Calculated properties

the CN₂Ta₃(010) surface (Imm2, #44) (4.5 Å thick film) was studied in PBEsol, where its DOS within ~0.2 eV of EF equals 0.954 states/eV per atom.

The (10-10) surface of IrPt (R-3m) (5.5 Å film) was studied in LDA, where its DOS within ~0.2 eV of EF equals 1.557 states/eV per atom.

Within PBE, the titanium(11-20) surface (P6/mmm, #191) (4.5 Å thick film) is found to have a DOS within ~0.2 eV of EF of 2.139 states/eV per atom.

Within PBEsol, a sheet of FeI2 (P-3m1) (2 layers) is found to have a DOS within ~0.2 eV of EF of 1.448 states/eV per atom, a spin polarization around the Fermi energy of -100 % and a maximum local spin moment of 3.279 μB.

rock-salt LaP (Fm-3m) was studied in PW91 (remark: doubtful), where its DOS within ~0.2 eV of EF equals 0.097 states/eV per atom.

Within PBE, fcc scandium is found to have a DOS within ~0.2 eV of EF of 1.991 states/eV per atom and an average Fermi velocity of 2.624 10⁵ m/s.

The (110) surface of ZrTiSi4 (F222) (6.4 Å film) was studied in PBEsol, where its DOS within ~0.2 eV of EF equals 0.542 states/eV per atom.

In₃Ni₂ (P-3m1, #164) was studied in LDA, where its DOS within ~0.2 eV of EF equals 0.338 states/eV per atom.

A slab model of the (111) surface of metallic silver (slab thickness of about 7 Å) was studied in WC (remark: doubtful), where its DOS within ~0.2 eV of EF equals 0.310 states/eV per atom.

Within optB86b-vdW, a (010) film of CoFe (about 8 Å thick ({110} on the underlying cubic axes), with Mn for the outermost Fe) is found to have a DOS within ~0.2 eV of EF of 1.044 states/eV per atom, a spin polarization around the Fermi energy of -27.92 % and a maximum local spin moment of 3.166 μB.

Within LDA, Fe4Co (I4/mmm) is found to have a DOS within ~0.2 eV of EF of 0.975 states/eV per atom, a spin polarization around the Fermi energy of 11.12 % and a maximum local spin moment of 2.442 μB.

the molybdenum(001) surface (Im-3m, #229) (9.5 Å thick film) was studied in PBEsol, where its DOS within ~0.2 eV of EF equals 0.958 states/eV per atom.

Within r²SCAN, the Al₂Y₃(100) surface (P4₂/mnm, #136) (16.5 Å thick film) is found to have a DOS within ~0.2 eV of EF of 0.965 states/eV per atom.

Within AM05, the rock salt hafnium(III) nitride(001) surface (Fm-3m, #225) (20.4 Å thick film) is found to have a DOS within ~0.2 eV of EF of 0.311 states/eV per atom.

Within LDA, the InLi(110) surface (Pm-3m, #221) (4.7 Å thick film) is found to have a DOS within ~0.2 eV of EF of 0.337 states/eV per atom.

A nanosheet of S₂Se₂SnTi (P2/m, #10) (2-layer-thick film) was studied in PBE+D3(BJ), where its DOS within ~0.2 eV of EF equals 0.188 states/eV per atom.

Within PBE+D3(BJ), the copper monoxide(101) surface (P4₂/mmc, #131) (5.1 Å thick film) is found to have a DOS within ~0.2 eV of EF of 0.703 states/eV per atom.

Within MS2, Ge₂PbSi (R3m, #160) is found to have a DOS within ~0.2 eV of EF of 0.112 states/eV per atom.

the CoCu(11-20) surface (P-6m2, #187) (6.1 Å thick film) was studied in PBEsol, where its DOS within ~0.2 eV of EF equals 1.122 states/eV per atom, its spin polarization around the Fermi energy equals -74.38 % and its maximum local spin moment equals 1.808 μB.

the Ca₃Cl₂Cu₂O₄(101) surface (I4/mmm, #139) (11.4 Å thick film) was studied in r²SCAN, where its DOS within ~0.2 eV of EF equals 0.177 states/eV per atom.

the ordered In₀.₅Ga₀.₅Bi(11-20) surface (R-3m, #166) (8.5 Å thick film) was studied in PBE (remark: doubtful), where its DOS within ~0.2 eV of EF equals 0.539 states/eV per atom.

the beta-nickel diarsenide(010) surface (14.4 Å thick film) was studied in PBE, where its DOS within ~0.2 eV of EF equals 0.446 states/eV per atom.

the Cu₃Mn₂(100) surface (C2/m, #12) (3.7 Å thick film) was studied in PBE, where its DOS within ~0.2 eV of EF equals 0.673 states/eV per atom, its spin polarization around the Fermi energy equals -56.88 % and its maximum local spin moment equals 4.095 μB.

lanthanum hexaboride (Pm-3m, #221) was studied in PBE+D3, where its DOS within ~0.2 eV of EF equals 0.121 states/eV per atom.

Within r²SCAN+D3(BJ), fcc lanthanum metal is found to have a DOS within ~0.2 eV of EF of 1.782 states/eV per atom and an average Fermi velocity of 4.238 10⁵ m/s.

the hafnium digermanide(001) surface (Cmcm, #63) (5.6 Å thick film) was studied in vdW-DF (remark: doubtful), where its DOS within ~0.2 eV of EF equals 0.483 states/eV per atom.

Within PBEsol, the AuCoSi₂(100) surface (Pmn2₁, #31) (5.3 Å thick film) is found to have a DOS within ~0.2 eV of EF of 0.515 states/eV per atom.

Within vdW-DF-cx, CuO₂Sn (P4mm, #99) is found to have a DOS within ~0.2 eV of EF of 0.464 states/eV per atom and an average Fermi velocity of 3.317 10⁵ m/s.

Within PBEsol, the Ge₂NbTi(100) surface (Cmmm, #65) (3.6 Å thick film) is found to have a DOS within ~0.2 eV of EF of 1.394 states/eV per atom.

the theta-Al₂Cu(101) surface (5.6 Å thick film) was studied in PBEsol, where its DOS within ~0.2 eV of EF equals 0.323 states/eV per atom.

Within PBEsol, the B20 manganese silicide(001) surface (P2₁3, #198) (8.9 Å thick film) is found to have a DOS within ~0.2 eV of EF of 0.570 states/eV per atom, a spin polarization around the Fermi energy of -38.82 % and a maximum local spin moment of 2.708 μB.

The (11-20) surface of InGaTe2 (R-3m) (8.5 Å film) was studied in LDA (VWN), where its DOS within ~0.2 eV of EF equals 0.391 states/eV per atom.